{"formula": "tetragonal BiThTe", "sg": "P4/nmm", "xc": "r2SCAN", "bulk modulus B [GPa]": 69}